First-principles data

[PBE0-D3(BJ)] gas-phase reaction YCp2(NEt2) → YCp2 + NEt2: Y-N bond length to the leaving ligand in the reactant = 2.178 Å, total Mayer-Wiberg bond order to the leaving ligand = 0.79, inverse compliance constant of the breaking bond = 197 N/m, Bader charge of the leaving ligand in the reactant = -0.71 e, vertical electronic dissociation energy (unrelaxed fragments) = 349 kJ mol⁻¹
[PBE0-D3(BJ)] gas-phase reaction YCl2(NHtBu) → YCl2 + NHtBu: Y-N bond length to the leaving ligand in the reactant = 2.097 Å, total Mayer-Wiberg bond order to the leaving ligand = 1.06, inverse compliance constant of the breaking bond = 256 N/m, Bader charge of the leaving ligand in the reactant = -0.62 e, vertical electronic dissociation energy (unrelaxed fragments) = 399 kJ mol⁻¹